| formula | functional | structural energy difference relative to the R3m form [meV atom⁻¹] |
|---|---|---|
| wurtzite silicon carbide | non-SCC DFTB (tight binding) | 11.05 |